Relaxed structures from a DFT study of As on Ga's site at the Ga core of the 90° Shockley partial in GaP (F-43m)

They can include metastable forms and reference structures, such as a clean host or a free molecule. Learned potentials proposed many of the starting structures, and made any amorphous part.

The defect in the dipole's cell (AsGa287P288, charge +1, net moment 1 μB), relaxed in r2SCAN:
576
Lattice="18.8726 -18.9398 0.0166 21.1277 18.9398 -0.0294 0 0 15.4207" pbc="T T T"
P 19.637 -16.176 0.013
Ga 21.841 -15.377 0.017
P 15.07 -13.011 0.01
P 21.744 -13.014 0.01
Ga 17.303 -12.219 0.011
P 10.558 -9.854 0.02
P 17.275 -9.853 0.005
Ga 19.506 -9.07 0.004
P 26.157 -6.716 -0.001
Ga 28.374 -5.965 0.019
Ga 8.268 -5.871 0.013
P 28.439 -3.597 0.013
P 8.183 -3.506 0.013
Ga 3.653 -2.755 0.015
Ga 1.047 0.399 0.018
P 34.077 2.715 0.003
P 7.323 2.78 -0.006
P 13.762 2.836 0.042
P 20.342 2.761 -0.01
Ga 16.012 3.551 -0.004
Ga 22.584 3.566 -0.012
Ga 36.304 3.565 -0.012
P 16.045 5.904 0.004
P 22.685 5.925 -0.005
P 29.432 5.867 0.032
Ga 18.263 6.696 -0.005
Ga 24.926 6.708 0.001
Ga 31.677 6.691 -0.001
P 11.667 9.046 -0.01
P 18.285 9.054 0.001
P 24.957 9.074 -0.002
Ga 13.876 9.807 0.025
Ga 20.497 9.857 -0.007
Ga 27.194 9.869 0.009
P 20.459 12.22 -0.01
P 27.168 12.24 -0.006
Ga 16.047 12.941 -0.008
Ga 22.675 13.017 -0.013
P 22.564 15.378 -0.021
Ga 18.121 16.148 -0.022
P 3.297 -0.401 0.075
Ga 7.612 0.402 0.067
Ga 29.417 3.478 0.086
P 13.851 12.153 0.067
Ga 30.659 -2.897 0.223
As 13.247 0.569 0.261
P 31.261 -0.603 0.746
Ga 10.971 0.653 1.512
P 33.327 -0.602 1.641
P 11.753 -3.429 1.795
P 16.32 -16.17 1.935
Ga 18.538 -15.369 1.941
P 18.425 -13.011 1.936
P 25.034 -12.978 1.919
Ga 13.912 -12.25 1.939
Ga 20.642 -12.224 1.936
P 13.908 -9.863 1.932
P 20.611 -9.863 1.929
P 27.214 -9.855 1.917
Ga 16.153 -9.067 1.934
Ga 22.825 -9.069 1.93
Ga 29.436 -9.142 1.929
P 29.431 -6.808 1.934
P 16.196 -6.691 1.932
P 22.857 -6.711 1.924
P 9.446 -6.629 1.939
Ga 18.446 -5.916 1.927
Ga 25.073 -5.937 1.924
Ga 11.705 -5.825 1.874
P 25.169 -3.575 1.917
P 4.824 -3.527 1.95
P 18.576 -3.549 1.928
Ga 33.75 -2.925 1.931
Ga 20.825 -2.75 1.917
Ga 27.383 -2.823 1.934
Ga 14.086 -2.705 1.87
P 27.71 -0.463 1.864
P 21.153 -0.396 1.898
Ga 16.824 0.424 1.899
Ga 23.418 0.408 1.852
Ga 37.75 0.411 1.894
P 4.066 2.764 1.928
P 17.045 2.769 1.935
P 23.701 2.76 1.906
P 10.505 2.91 1.866
Ga 32.837 3.436 1.931
Ga 25.981 3.525 1.915
Ga 6.231 3.616 1.902
Ga 19.27 3.562 1.92
P 32.792 5.841 1.919
P 19.357 5.918 1.924
P 26.055 5.899 1.922
P 12.756 6.001 1.931
Ga 8.356 6.75 1.882
Ga 14.977 6.709 1.935
Ga 21.58 6.718 1.922
P 14.983 9.05 1.948
P 21.611 9.08 1.923
P 28.334 9.068 1.937
Ga 17.186 9.839 1.93
Ga 23.839 9.875 1.923
P 17.147 12.193 1.929
P 23.81 12.241 1.918
Ga 19.344 12.999 1.918
Ga 26.04 13.047 1.923
P 19.231 15.359 1.906
Ga 21.423 16.168 1.904
P 21.103 18.529 1.908
Ga 9.438 -9.027 1.951
Ga 31.627 -6.061 2.037
Ga 7.056 -2.68 1.979
P 14.568 -0.332 1.954
Ga 4.445 0.409 1.986
Ga 12.69 3.681 1.957
Ga 28.311 6.677 1.964
P 6.74 -0.323 2.111
P 30.49 2.656 2.064
P 31.588 -3.722 2.169
Ga 29.862 0.365 2.374
P 11.31 -0.365 3.612
Ga 26.606 0.385 3.743
Ga 34.297 0.387 3.716
P 12.811 -6.628 3.833
Ga 15.074 -5.86 3.846
Ga 21.774 -5.918 3.85
P 28.332 -3.771 3.847
P 21.896 -3.557 3.842
P 15.167 -3.473 3.847
Ga 24.121 -2.767 3.84
Ga 10.729 -2.673 3.785
Ga 17.47 -2.74 3.846
P 24.399 -0.409 3.813
P 36.593 -0.415 3.761
Ga 1.068 0.404 3.843
Ga 20.067 0.405 3.839
P 34.048 2.737 3.837
P 13.738 2.779 3.844
P 20.347 2.76 3.844
Ga 22.592 3.558 3.837
Ga 36.297 3.553 3.826
Ga 9.438 3.698 3.829
P 22.693 5.924 3.844
P 9.453 6.024 3.813
Ga 24.936 6.715 3.847
P 24.974 9.089 3.847
P 20.455 12.216 3.846
P 27.215 12.29 3.847
Ga 22.669 13.011 3.843
P 22.55 15.371 3.834
Ga 18.122 16.168 3.825
P 19.644 -16.175 3.867
Ga 21.848 -15.377 3.874
P 15.066 -13.022 3.861
P 21.741 -13.02 3.864
Ga 17.3 -12.228 3.861
Ga 23.942 -12.227 3.862
P 10.558 -9.863 3.872
P 17.277 -9.862 3.856
P 23.906 -9.875 3.856
Ga 19.507 -9.077 3.856
Ga 26.112 -9.11 3.85
Ga 12.792 -9.025 3.853
P 26.116 -6.771 3.852
P 19.549 -6.713 3.85
Ga 28.337 -6.092 3.861
Ga 8.332 -5.778 3.875
P 34.838 -3.623 3.875
P 8.345 -3.362 3.879
Ga 3.631 -2.763 3.867
P 3.297 -0.404 3.869
P 17.79 -0.388 3.872
Ga 13.508 0.419 3.923
P 27.076 2.715 3.868
P 7.263 2.891 3.856
Ga 15.953 3.555 3.861
P 16.044 5.909 3.862
P 29.426 5.86 3.917
Ga 18.259 6.696 3.854
Ga 31.678 6.679 3.855
Ga 11.664 6.751 3.863
P 11.663 9.082 3.859
P 18.284 9.052 3.854
Ga 13.885 9.8 3.885
Ga 20.494 9.855 3.851
Ga 27.215 9.901 3.857
P 13.868 12.135 3.923
Ga 16.048 12.958 3.863
Ga 29.402 3.47 3.983
Ga 30.448 -2.925 4.099
Ga 7.717 0.587 4.121
P 29.883 -0.617 4.64
Ga 9.92 0.591 5.222
P 27.807 -0.608 5.508
P 33.422 -0.467 5.691
Ga 37.725 0.401 5.701
P 10.513 2.835 5.703
P 21.115 18.54 5.737
P 16.298 -16.177 5.786
Ga 18.524 -15.38 5.792
P 18.416 -13.019 5.791
P 25.032 -12.978 5.804
Ga 13.946 -12.213 5.789
Ga 20.636 -12.232 5.792
P 20.605 -9.871 5.786
P 27.215 -9.851 5.783
P 13.924 -9.839 5.777
Ga 16.165 -9.054 5.777
Ga 22.818 -9.079 5.782
Ga 29.432 -9.119 5.807
Ga 9.438 -9.032 5.8
P 29.43 -6.782 5.811
P 16.203 -6.684 5.763
P 22.846 -6.723 5.779
P 9.447 -6.635 5.799
Ga 25.062 -5.963 5.78
Ga 18.45 -5.913 5.772
Ga 11.703 -5.823 5.783
P 4.796 -3.555 5.788
P 18.579 -3.551 5.763
P 25.137 -3.61 5.776
P 11.756 -3.429 5.785
Ga 27.347 -2.917 5.758
Ga 20.827 -2.752 5.767
Ga 33.732 -2.833 5.788
Ga 7.011 -2.698 5.793
Ga 14.077 -2.679 5.815
P 21.145 -0.399 5.761
Ga 4.283 0.399 5.83
Ga 16.685 0.406 5.82
Ga 23.382 0.418 5.751
P 4.054 2.767 5.792
P 17.026 2.757 5.782
P 23.682 2.768 5.772
Ga 19.254 3.549 5.771
Ga 32.919 3.543 5.803
Ga 6.227 3.615 5.806
Ga 12.712 3.594 5.778
Ga 25.947 3.552 5.77
P 12.748 5.942 5.773
P 19.357 5.911 5.778
P 26.043 5.918 5.782
P 32.841 5.911 5.78
Ga 8.358 6.748 5.758
Ga 14.961 6.698 5.794
Ga 21.581 6.708 5.773
Ga 28.296 6.7 5.818
P 14.978 9.043 5.809
P 21.61 9.071 5.776
P 28.328 9.082 5.792
Ga 17.186 9.829 5.783
Ga 23.837 9.861 5.775
P 17.154 12.18 5.78
P 23.801 12.225 5.77
Ga 19.345 13.007 5.771
Ga 26.027 13.026 5.77
P 19.231 15.37 5.757
Ga 21.426 16.177 5.76
Ga 31.636 -6.048 5.864
P 31.605 -3.706 5.947
P 6.473 -0.383 5.872
P 14.392 -0.328 5.94
P 30.685 2.702 5.924
Ga 31.284 0.406 6.229
P 9.781 -0.374 7.408
Ga 10.397 -2.669 7.626
P 24.553 -0.407 7.614
Ga 26.857 0.39 7.574
Ga 34.534 0.373 7.573
Ga 9.482 3.635 7.646
P 19.633 -16.176 7.724
Ga 21.837 -15.376 7.731
P 15.07 -13.011 7.721
P 21.743 -13.014 7.722
Ga 17.302 -12.22 7.719
Ga 23.938 -12.189 7.719
P 10.557 -9.856 7.731
P 17.274 -9.853 7.709
P 23.918 -9.839 7.714
Ga 12.8 -9.05 7.709
Ga 19.506 -9.071 7.711
Ga 26.132 -9.067 7.709
P 12.841 -6.672 7.688
P 19.545 -6.706 7.704
P 26.157 -6.715 7.713
Ga 28.376 -5.967 7.733
Ga 8.262 -5.878 7.728
Ga 15.101 -5.904 7.7
Ga 21.773 -5.915 7.705
P 28.44 -3.599 7.725
P 34.832 -3.648 7.701
P 8.172 -3.517 7.727
P 15.23 -3.543 7.689
P 21.9 -3.55 7.697
Ga 3.651 -2.754 7.727
Ga 17.501 -2.757 7.697
Ga 24.13 -2.754 7.695
P 17.846 -0.409 7.686
P 36.739 -0.422 7.661
Ga 1.045 0.399 7.73
Ga 20.076 0.405 7.679
P 27.113 2.736 7.672
P 34.077 2.715 7.714
P 7.326 2.776 7.706
P 20.34 2.76 7.7
P 13.814 2.888 7.712
Ga 16.007 3.61 7.71
Ga 22.581 3.565 7.698
Ga 36.304 3.565 7.699
P 22.684 5.924 7.705
P 29.431 5.866 7.742
P 9.457 5.974 7.671
P 16.075 5.95 7.717
Ga 11.667 6.716 7.7
Ga 18.281 6.723 7.708
Ga 24.925 6.706 7.711
Ga 31.676 6.69 7.71
P 11.667 9.051 7.705
P 18.296 9.074 7.712
P 24.955 9.072 7.708
Ga 13.876 9.812 7.738
Ga 20.506 9.869 7.704
Ga 27.191 9.866 7.72
P 20.463 12.228 7.7
P 27.163 12.235 7.705
Ga 16.048 12.943 7.703
Ga 22.678 13.021 7.698
P 22.563 15.381 7.689
Ga 18.123 16.15 7.689
P 3.293 -0.4 7.788
Ga 7.577 0.393 7.78
Ga 29.416 3.477 7.796
P 13.851 12.157 7.778
Ga 30.659 -2.898 7.933
Ga 13.379 0.591 7.932
P 31.261 -0.604 8.457
Ga 11.163 0.588 9.022
P 33.327 -0.602 9.352
P 11.774 -3.426 9.499
P 10.552 2.833 9.549
P 16.319 -16.169 9.647
P 18.423 -13.009 9.646
P 25.037 -12.983 9.631
Ga 13.911 -12.251 9.65
Ga 20.641 -12.222 9.647
P 13.908 -9.864 9.642
P 20.609 -9.861 9.639
P 27.215 -9.859 9.63
Ga 16.155 -9.073 9.641
Ga 22.822 -9.067 9.641
Ga 29.438 -9.147 9.647
P 29.432 -6.812 9.649
P 16.2 -6.702 9.636
P 22.855 -6.709 9.635
P 9.45 -6.629 9.649
Ga 18.446 -5.919 9.634
Ga 25.071 -5.934 9.635
Ga 11.71 -5.815 9.584
P 18.581 -3.554 9.63
P 25.167 -3.572 9.627
Ga 33.75 -2.925 9.642
Ga 20.828 -2.75 9.622
Ga 27.381 -2.823 9.643
Ga 14.127 -2.702 9.596
P 27.708 -0.462 9.572
P 14.654 -0.39 9.639
P 21.173 -0.398 9.589
Ga 16.85 0.396 9.636
Ga 23.43 0.408 9.551
Ga 37.752 0.412 9.607
P 4.065 2.763 9.639
P 17.048 2.758 9.632
P 23.703 2.761 9.614
Ga 32.837 3.436 9.641
Ga 25.982 3.527 9.625
Ga 6.233 3.609 9.611
Ga 19.263 3.558 9.631
Ga 12.714 3.673 9.616
P 32.791 5.84 9.629
P 19.363 5.918 9.634
P 26.056 5.9 9.633
P 12.764 5.996 9.642
Ga 8.361 6.744 9.592
Ga 14.979 6.717 9.643
Ga 21.583 6.718 9.634
P 21.613 9.08 9.633
P 28.335 9.069 9.648
Ga 17.188 9.844 9.641
Ga 23.84 9.875 9.634
P 17.148 12.197 9.641
P 23.81 12.24 9.629
Ga 19.345 13.002 9.629
Ga 26.039 13.046 9.635
P 19.231 15.361 9.617
Ga 21.424 16.169 9.616
P 21.105 18.53 9.623
Ga 18.536 -15.368 9.652
Ga 9.439 -9.025 9.662
P 4.822 -3.529 9.661
Ga 7.053 -2.686 9.694
Ga 4.44 0.408 9.701
Ga 28.311 6.678 9.674
P 14.985 9.058 9.66
Ga 31.627 -6.061 9.75
P 6.727 -0.332 9.828
P 30.49 2.655 9.775
P 31.587 -3.722 9.882
Ga 29.86 0.366 10.084
P 11.339 -0.346 11.249
Ga 34.297 0.387 11.427
P 12.815 -6.63 11.542
Ga 10.758 -2.639 11.479
P 24.398 -0.406 11.523
P 36.592 -0.416 11.472
Ga 13.564 0.373 11.549
Ga 20.129 0.403 11.543
Ga 26.605 0.386 11.453
P 34.048 2.737 11.548
P 13.752 2.752 11.522
Ga 15.955 3.545 11.55
Ga 22.598 3.562 11.547
Ga 36.296 3.553 11.537
Ga 9.467 3.663 11.482
P 9.462 5.997 11.513
P 22.551 15.371 11.545
Ga 18.121 16.168 11.536
P 19.644 -16.175 11.579
Ga 21.849 -15.377 11.584
P 15.065 -13.022 11.573
P 21.74 -13.02 11.575
Ga 17.299 -12.228 11.572
Ga 23.942 -12.227 11.569
P 10.558 -9.863 11.583
P 17.275 -9.862 11.568
P 23.904 -9.875 11.566
Ga 19.506 -9.076 11.567
Ga 26.111 -9.109 11.559
Ga 12.792 -9.024 11.563
P 26.115 -6.77 11.563
P 19.547 -6.712 11.561
Ga 28.335 -6.091 11.572
Ga 15.085 -5.885 11.558
Ga 21.771 -5.916 11.56
Ga 8.338 -5.77 11.582
P 28.33 -3.77 11.558
P 21.895 -3.554 11.553
P 34.838 -3.625 11.587
P 15.195 -3.518 11.555
P 8.361 -3.355 11.586
Ga 3.632 -2.764 11.578
Ga 24.12 -2.764 11.551
Ga 17.486 -2.748 11.554
P 3.302 -0.405 11.588
P 17.892 -0.405 11.566
Ga 1.071 0.404 11.559
P 27.076 2.716 11.578
P 20.358 2.762 11.552
P 7.279 2.88 11.559
P 16.047 5.903 11.567
P 22.698 5.927 11.556
P 29.426 5.86 11.628
Ga 11.671 6.727 11.572
Ga 18.26 6.694 11.559
Ga 24.939 6.718 11.558
Ga 31.678 6.679 11.565
P 11.666 9.064 11.576
P 18.284 9.051 11.564
P 24.977 9.092 11.558
Ga 13.884 9.796 11.597
Ga 20.495 9.855 11.561
Ga 27.218 9.904 11.568
P 13.867 12.133 11.636
P 20.456 12.216 11.557
P 27.22 12.293 11.557
Ga 16.047 12.957 11.575
Ga 22.669 13.011 11.554
Ga 29.402 3.471 11.693
Ga 30.446 -2.925 11.81
Ga 7.728 0.575 11.824
P 29.88 -0.616 12.352
Ga 9.959 0.585 12.882
P 27.805 -0.606 13.22
P 33.42 -0.467 13.401
Ga 37.725 0.401 13.412
P 10.502 2.83 13.403
Ga 12.704 3.541 13.444
P 21.114 18.539 13.448
P 16.298 -16.177 13.496
Ga 18.524 -15.38 13.503
P 18.416 -13.018 13.503
P 25.034 -12.98 13.51
Ga 13.945 -12.212 13.5
Ga 20.635 -12.231 13.502
P 20.603 -9.869 13.497
P 27.216 -9.857 13.487
P 13.924 -9.838 13.488
Ga 16.166 -9.058 13.494
Ga 22.816 -9.077 13.492
Ga 29.432 -9.122 13.514
Ga 9.441 -9.027 13.51
P 29.429 -6.785 13.52
P 16.206 -6.691 13.483
P 22.844 -6.721 13.49
P 9.453 -6.629 13.507
Ga 25.06 -5.961 13.49
Ga 18.452 -5.915 13.487
Ga 11.71 -5.811 13.488
P 4.802 -3.553 13.498
P 18.584 -3.553 13.48
P 25.134 -3.608 13.487
P 11.771 -3.413 13.488
Ga 27.344 -2.915 13.469
Ga 20.832 -2.751 13.482
Ga 33.73 -2.834 13.498
Ga 7.021 -2.7 13.495
Ga 14.108 -2.696 13.498
P 14.55 -0.37 13.507
P 21.165 -0.399 13.485
Ga 4.301 0.4 13.546
Ga 16.787 0.393 13.476
Ga 23.395 0.419 13.471
P 17.035 2.748 13.477
P 4.061 2.767 13.5
P 23.686 2.771 13.484
Ga 32.919 3.543 13.514
Ga 6.236 3.613 13.502
Ga 19.262 3.551 13.478
Ga 25.95 3.554 13.481
P 12.757 5.9 13.492
P 19.357 5.91 13.486
P 26.046 5.92 13.493
P 32.841 5.911 13.491
Ga 8.362 6.741 13.45
Ga 14.961 6.683 13.495
Ga 21.581 6.709 13.484
Ga 28.298 6.703 13.529
P 14.977 9.03 13.52
P 21.61 9.071 13.486
P 28.331 9.086 13.503
Ga 17.183 9.822 13.492
Ga 23.837 9.863 13.486
P 17.152 12.174 13.491
P 23.803 12.227 13.48
Ga 19.343 13.003 13.482
Ga 26.03 13.028 13.479
P 19.23 15.367 13.468
Ga 21.425 16.175 13.471
Ga 31.635 -6.049 13.574
P 6.497 -0.383 13.591
P 30.685 2.702 13.635
P 31.604 -3.707 13.658
Ga 31.283 0.407 13.939
P 9.854 -0.343 15.131
Ga 10.41 -2.66 15.332
P 24.552 -0.406 15.337
Ga 26.857 0.389 15.291
Ga 34.533 0.373 15.282
Ga 9.466 3.653 15.334
Ga 23.939 -12.189 15.424
P 23.918 -9.839 15.421
Ga 26.132 -9.07 15.414
Ga 12.801 -9.048 15.419
P 12.84 -6.667 15.397
P 19.545 -6.705 15.42
Ga 15.1 -5.899 15.415
Ga 21.774 -5.915 15.419
P 34.831 -3.65 15.411
P 15.228 -3.532 15.405
P 21.9 -3.549 15.413
Ga 17.504 -2.758 15.411
Ga 24.131 -2.754 15.409
P 17.851 -0.408 15.401
P 36.737 -0.423 15.371
Ga 20.083 0.405 15.399
P 27.113 2.736 15.383
P 9.453 5.984 15.376
Ga 11.667 6.71 15.402
